DFT results

Ga(NEt2)3 adsorbed on α-cristobalite SiO2(101) with 4.9 single silanols per nm², intact molecule, surface coverage 0.61 nm^-2 | rev-vdW-DF2//r²SCAN+rVV10 (remark: the same calculation in r2SCAN+rVV10 missed its lab check; counts from the monomer, though the vapour can be largely dimers; at best metastable, as a reacted form is lower in r2SCAN+rVV10) | adsorption energy (negative if bound): -1.18 eV
o-HfO₂ (Pca2₁, polar), film orientation (001), biaxial strain +1%, domain state: single, tensor axes: 1 = long axis, 3 = P direction from the fluorite reference | r²SCAN+rVV10 (remark: not checked against measurements) | elastic constant C44: 97 GPa | elastic constant C55: 92 GPa | elastic constant C66: 132 GPa
a free-standing (110) film of 8 cation layers cut from polar orthorhombic (Pca21) Hf0.5Zr0.5O2, polar axis c, Hf and Zr in alternate planes, with 1 HF taken up on each face per 37 Å² cell | one-shot HSE06 on r²SCAN+rVV10 orbitals and geometries (remark: not checked against measurements) | surface energy (mean of both faces, relative to the crystal and free HF at 0 K): 0.43 J/m2 | energy relative to the bulk monoclinic (P21/c) phase and free HF at 0 K: 189.6 meV per cation | energy of the crystal that it was cut from relative to the bulk monoclinic (P21/c) phase: 66.7 meV per cation | energy change from the bare film (per HF taken up, negative if favorable): -2.676 eV
reaction SiCl₃N(CH₃)₂* → N(CH₃)₂* + SiCl₃* on Ni-terminated δ-Ni₂Si(100) (axes b < a < c) | rev-vdW-DF2 (remark: this method missed its lab check; DFT didn't follow the whole path) | activation barrier from the adsorbed reactant: 0.87 eV | energy of the transition state relative to the gas-phase reactant: -0.57 eV
gas-phase ion-pair dissociation e⁻ + OsOF → OsF⁺ + O⁻ + e⁻ | PBE0-D3(BJ)//ωB97X-D3(BJ) (remark: not checked against measurements) | thermochemical threshold energy at 0 K: 13.29 eV
rearranged form of fluorinated rutile TiO2(110), with terminal F and bridging F, after replacing 0.9 O per nm² by 2 F each, periodic surface cell, 1.15 nm² in area | r²SCAN+rVV10 (remark: sensitive to the slab's thickness) | number of broken back bonds in the cell: 0.0
interstitial oxygen in amorphous indium gallium zinc oxide (In:Ga:Zn = 3:1:2), at a site where it rests at charge 0 as a peroxide ion, with O bonded to Ga at 1.92 Å, Zn at 1.98 Å, and O bonded to Ga at 2.02 Å, Ga at 2.09 Å, Fermi level at the conduction band minimum, against ½O2 | HSE06 (remark: a learned potential made the glass; not checked against measurements, and a related check on crystals missed; a single hole may be bound too weakly; one site in one model) | formation energy (charge -1): 1.09 eV
gaseous ZrH3(SH), name: trihydrido(sulfanyl)zirconium | ωB97M-V//ωB97X-D3(BJ) | S 3p share of the orbital emptied by vertical ionization: 79 % | H 1s share of the orbital emptied by vertical ionization: 12 % | Zr 4d share of the orbital emptied by vertical ionization: 7 % | root-mean-square radius of the orbital emptied by vertical ionization: 1.7 Å
reaction Ru(cymene)(chd)* → Ru(cyclo[C(CH(CH2)(CH3))CHCHC(CH3)CHCH])(chd)* + H* on Ru(10-15), chd: 1,3-cyclohexadiene, cymene: p-cymene | RPBE//rev-vdW-DF2 (remark: this method puts whole depositions too far uphill) | reaction energy (each species adsorbed separately): 0.28 eV
isolated neutral Cl–Ir atom pair, lowest-lying electronic state obtained | scalar-relativistic r²SCAN | highest occupied orbital energy (0.3 Å apart): -5.30 eV | highest occupied orbital energy (0.35 Å apart): -6.68 eV | highest occupied orbital energy (0.4 Å apart): -6.56 eV | highest occupied orbital energy (0.45 Å apart): -6.65 eV | highest occupied orbital energy (0.5 Å apart): -6.93 eV | highest occupied orbital energy (0.6 Å apart): -7.08 eV
bare TiN(100) slab, reaction [C4H10O3Si]H* + MoCl5 → [C4H10O3Si]MoCl4* + HCl at a full inhibitor layer of butyltrihydroxysilane (bound by Si(nBu)(OH)3 → SiC4H11O3* + ½ H2; 5.6 per nm²), 1.78 nm² slab cell, gas phase at 10 Pa | transition-state theory on optB88-vdW//r²SCAN+rVV10 (remark: not checked against measurements; from a constrained structure, not a true saddle; its electronic state is in doubt; the adsorbed precursor is ionized, so this holds only at about one per cell; with estimated vibrations) | log10 of the rate constant of the reaction from the adsorbed state in s⁻¹ (400 °C): -30.5
amorphous InGaZnO4, O atom (bonded to 1 In and 2 Ga; 2.83 Å from the defect) at an O vacancy holding two H (charge +2; as one H on metal and a hydroxyl; the missing O was bonded to 2 Ga and 1 Zn; nearest metals Ga at 1.8 Å, Ga at 1.9 Å, Zn at 2.5 Å, Zn at 3.9 Å and Ga at 3.9 Å) | r2SCAN (remark: not checked against measurements; a learned potential made the glass; without the cell's charged background, about 0.2 eV higher per unit of positive charge; with the core hole its sign may differ) | initial-state O 1s binding-energy shift (relative to its element's mean in the defect-free film): 0.61 eV | initial-state O 1s binding-energy shift (relative to the same atom without the defect): 0.30 eV
GaN (wurtzite), Mg content 16.7% and Si content 16.7% of cation sites, (0001) film, +2% biaxial strain, one Ga₃₂Mg₈Si₈N₄₈ SQS, single-domain | LDA (remark: not checked against measurements) | piezoelectric constant e33: 1.28 C/m² | piezoelectric constant e31: -0.31 C/m² | piezoelectric constant e15: -0.21 C/m² | piezoelectric constant e31,f of a clamped film: -0.69 C/m²
gas-phase DEA pathway of BH(OH) with BH⁻ as the ionic fragment and OH as the neutral fragment | PBE0-D3(BJ)//ωB97X-D3(BJ) (remark: not checked against measurements) | thermochemical threshold energy at 0 K: 5.44 eV
surface reaction Al(CH₃)₃* + RhF₆* ⟶ Al(CH₃)₃F* + RhF₅* on the Al/Rh-terminated RhAl(110) slab | harmonic transition-state theory on r²SCAN+rVV10//rev-vdW-DF2 (remark: the same calculation in rev-vdW-DF2 missed its lab check on barriers; further bonds break past the saddle) | log10 of the backward rate constant in s⁻¹ (300 °C, per site at unit coverages): -20.5
fcc Cu(111) – a-Ta₂N – fcc Cu(111) junction, a-Ta₂N melt-quenched and about 10 Å thick, lowest-energy pick from 3 small samples, bottom up, close-packed rows parallel, leads twinned with respect to each other | RPBE (remark: the same calculation in r2SCAN missed its lab check; a learned potential made the glass) | rigid work of separation (at the weakest rigid cut): 2.07 J/m² | relaxed work of separation (at the weakest rigid cut): 1.95 J/m² | rigid work of separation (between the lower Cu and the Ta2N): 2.99 J/m² | rigid work of separation (between the Ta2N and the upper Cu): 2.78 J/m²